First-principles data

crystal & space group & system & theory & total spin magnetic moment of the cell [μB] & maximum site-projected spin moment [μB] \\
\hline
Sn3Al2Ba3 & P21/m & neutral barium vacancy (VBa) (12-fold site), 32-atom cell & r2SCAN & 0.002 & 0.012 \\